DFT results

gaseous TaF2(NH2), name: amidodifluorotantalum | ωB97M-V//ωB97X-D3(BJ) | Ta 5d character of the orbital vacated on vertical ionization: 58 % | Ta 6s character of the orbital vacated on vertical ionization: 40 % | root-mean-square radius of the orbital emptied on vertical ionisation: 1.6 Å
gaseous TaF(OH), name: fluoro(hydroxo)tantalum | ωB97M-V//ωB97X-D3(BJ) (remark: a ground state's spin is unsure) | Ta 5d character of the orbital vacated on vertical ionization: 97 % | root-mean-square radius of the orbital emptied on vertical ionisation: 1.3 Å